Calculations on K3Np2O9Pa (P-3m1) with r2SCAN shifted to the HSE06 gap yield an onset of direct absorption at 1 per μm of 3.04 eV, a theoretical onset above band gap of 0.11 eV, an onset of direct absorption at 10 per μm of 4.97 eV, a direct absorption at 589 nm of 0.00 per μm and an efficiency of an ideal solar cell 0.5 μm thick by direct absorption of 3.6 %.
With DFT-r2SCAN, we obtain for Ni6SbY12 (Im-3) a mean Bader basin volume (Y) of 20.3 Å³, a mean Bader basin volume (Ni) of 26.3 Å³ and a mean Bader basin volume (Sb) of 47.1 Å³.
With DFT-r2SCAN, we obtain for Cl3La3O7Si2 (P2_1) a mean Bader basin volume (La) of 18.8 Å³, a mean Bader basin volume (Si) of 2.8 Å³, a mean Bader basin volume (O) of 14.9 Å³ and a mean Bader basin volume (Cl) of 26.3 Å³.
Calculations on In2SnSr5 (I4/mcm) with DFT-r2SCAN yield an electrons per atom (filled shells, In 5s) of 1.5, a band centre from the Fermi level (filled shells, In 5s) of -5.22 eV, an electrons per atom (filled shells, In 5p) of 3.2, a band centre from the Fermi level (filled shells, In 5p) of -1.09 eV, an electrons per atom (filled shells, Sn 5s) of 1.7 and a band centre from the Fermi level (filled shells, Sn 5s) of -6.66 eV.
Calculations on Ba3CdO9Te2 (P-3m1) with DFT-r2SCAN yield a states at Fermi level with spin-orbit coupling of 0.013 per eV per atom.
With r2SCAN+U, we obtain for FeIrO6Zn (P-31c) an elastic constant (C11) of 268 GPa, an elastic constant (C12) of 126 GPa, an elastic constant (C13) of 85.7 GPa, an elastic constant (C33) of 162 GPa, an elastic constant (C44) of 45.7 GPa and an elastic constant (C15) of -9.8 GPa.
With DFT-r2SCAN, we obtain for Mg3YZn4 (P4/mmm) a permittivity at 633 nm (ε1) of -15 and a permittivity at 633 nm (ε2) of 23.
With DFT-r2SCAN, we obtain for AlMnNi6 (P4/mmm) a shear modulus of 97.5 GPa, a Young's modulus of 250 GPa, a Poisson ratio of 0.28, a density of 8.14 g/cm³, a hydrostatic bulk modulus of 193 GPa and a universal anisotropy index of 1.3.
With r2SCAN+rVV10, we obtain for C15H11NO3 (P-1) an electron mass (at 11° from the normal to the ab plane) of 2.5 m_e, an electron mass (at 14° from [110]) of 13 m_e and an electron mass (at 14° from [1−10]) of 36 m_e.
Calculations on CSe5Ti4 (C2/m) with DFT-r2SCAN yield an energy of formation of -1.20 eV/atom.
With r2SCAN+rVV10, we obtain for LiCuPa2Se6 (P1) a band centre from the valence band top (filled shells, Se 4p) of -1.99 eV.
With r2SCAN shifted to the HSE06 gap, we obtain for cuprite-type silver oxide a refractive index at long wavelengths of 2.40, an electronic permittivity of 5.74, a refractive index at 589 nm of 2.56, an onset of direct absorption at 1 per μm of 3.18 eV, a theoretical onset above band gap of 2.04 eV and an onset of direct absorption at 10 per μm of 3.56 eV. In the lab, Ag2O (Pn-3m) shows a refractive index of 2.7.
Calculations on CrCu2Na2Se4 (C2/m) with DFT-r2SCAN yield a site moments (Cr) of 2.98 μB.
Calculations on As2O9Zr2 (C2/m) with DFT-HSE06 yield a theoretical band gap of 6.36 eV.
Calculations on ZrOsAs (P-62m) with DFT-r2SCAN yield a density of 11.9 g/cm³.
Calculations on TaPd2Pt (I-4m2) with DFT-r2SCAN yield a width of hyperbolic range of 0.00 eV and a mean interband ε2 from 800 to 2500 nm of 13.